Computed values

DFT (PBEsol) predicts that rocksalt InN (under uniaxial strain of -0.8% in the [001] direction) has a lowest zone-centre optic mode frequency (negative when imaginary) of 261.0 cm-1.
DFT (PBEsol) gives Al3P3As8 in P-6 an enthalpy of formation of 0.14 eV atom⁻¹.
DFT (PBEsol) gives ZnSiN2 in P3m1 a m_e* of 0.21 m₀.
rev-vdW-DF2 gives CrFe3Tl2Se4 (chromium iron thallium selenide) in P-4m2 a volumetric mass density of 7.942 g/cm³, a mean NN distance of 2.551 Å, a unit-cell edge length a of 3.759 Å, a length of lattice vector c of 13.97 Å and a mean distance d_avg of the 4 nearest atoms from the Fe site of 2.335 Å.
PET-OMat-S (machine-learned potential) gives Mg2Pt intermetallic in P6222 (biaxial ε_∥ = +1%, (10-10) plane) a mean atomic volume of 19.4 Å3/atom.
optB88-vdW predicts that IrPdGe2 (iridium palladium germanide) in Pmc21 has a mean atomic volume of 16.5 Å3/atom.
PET-OMAD-S (machine-learned potential) predicts that Cd2Zn2S3Se in P3m1 (biaxial ε_∥ = -1.5%, (0001) plane) has a mean atomic volume of 22.2 Å3/atom.
DFT (PBEsol) gives GeSi5N8 in Pm a hole eff. mass (directional harmonic avg.) of 1.066 m₀.